Calculated properties

Sc3Ni4Ge4 (space group Immm), neutral Sc vacancy (6-fold site), 33-atom cell by r²SCAN+rVV10 (remark: doubtful: the average over energy may be far from the value at the Fermi level itself, and can even change the other way) -> DOS within ~0.4 eV of E$_{F}$ 0.505 states/eV per atom
orthorhombic LaZn$_{2}$GaGe (space group Cmme), Ni replacing Ge ($\mathrm{Ni_{Ge}}$), substituted fraction x = 1/6 by GGA-PBEsol -> DOS within ~0.4 eV of E$_{F}$ 0.303 states/eV per atom
tetragonal Ra$_{2}$LuMoO$_{6}$ (space group I4/mmm) by r²SCAN-L -> DOS within ~0.4 eV of E$_{F}$ 0.438 states/eV per atom
hexagonal CoCuIn$_{2}$ (space group P6/mmm) by GGA-PBEsol -> DOS within ~0.4 eV of E$_{F}$ 0.710 states/eV per atom, near-E$_{F}$ spin polarization -51.00 %, maximum local spin moment 1.037 Bohr magnetons
trigonal Sc$_{3}$IrGa$_{5}$ (space group P31m), neutral antisite Ir on the Sc sublattice ($\mathrm{Ir_{Sc}}$), 27-atom simulation cell by HSE -> DOS within ~0.4 eV of E$_{F}$ 0.267 states/eV per atom
hexagonal Sc$_{2}$AlN (space group P6$_{3}$/mmc), Zn replacing Al ($\mathrm{Zn_{Al}}$), substituted fraction x = 1/8 by DFT-LDA -> DOS within ~0.4 eV of E$_{F}$ 0.616 states/eV per atom
MnP-type platinum silicide, Li replacing Pt ($\mathrm{Li_{Pt}}$), substituted fraction x = 1/16 by HSE -> DOS within ~0.4 eV of E$_{F}$ 0.201 states/eV per atom
hexagonal CoNi$_{2}$InSb (space group P$\bar{6}$m2), neutral In self-interstitial ($\mathrm{In_{i}}$), 30-atom simulation cell by r²SCAN (remark: doubtful: a missing or small moment may come from starting with too little spin, or none) -> DOS within ~0.4 eV of E$_{F}$ 0.749 states/eV per atom
tetragonal HfMn$_{2}$Pt$_{9}$ (space group P4/mmm) by BLYP -> DOS within ~0.4 eV of E$_{F}$ 0.710 states/eV per atom, near-E$_{F}$ spin polarization 27.25 %, maximum local spin moment 3.738 Bohr magnetons
CaNi3Si2 (space group P6/mmm) by GGA-PBEsol -> DOS within ~0.4 eV of E$_{F}$ 0.554 states/eV per atom
(11$\bar{2}$0) NiAs-type cobalt monoantimonide surface, 5.7 Å slab by DFT-LDA -> DOS within ~0.4 eV of E$_{F}$ 1.259 states/eV per atom, near-E$_{F}$ spin polarization -33.07 %, maximum local spin moment 0.713 Bohr magnetons
tetragonal Ba$_{4}$SnP (space group P4/mmm), neutral Sn vacancy ($\mathrm{V_{Sn}}$), 24-atom simulation cell by r²SCAN -> DOS within ~0.4 eV of E$_{F}$ 0.682 states/eV per atom
tetragonal Pt$_{2}$Pd$_{9}$Cu (space group P4/mmm) by vdW-DF3-opt2 -> DOS within ~0.4 eV of E$_{F}$ 1.518 states/eV per atom
W2MoSiC4 (space group P3m1) by MS2 -> DOS within ~0.4 eV of E$_{F}$ 0.497 states/eV per atom
trigonal BaSrAg$_{2}$Zn$_{2}$ (space group P$\bar{3}$m1), neutral Zn vacancy ($\mathrm{V_{Zn}}$), 24-atom simulation cell by r²SCAN -> DOS within ~0.4 eV of E$_{F}$ 0.624 states/eV per atom
rhombohedral Zr$_{2}$V$_{3}$Mn (space group R$\bar{3}$m), Ti replacing Zr ($\mathrm{Ti_{Zr}}$), substituted fraction x = 1/8 by r²SCAN -> DOS within ~0.4 eV of E$_{F}$ 1.034 states/eV per atom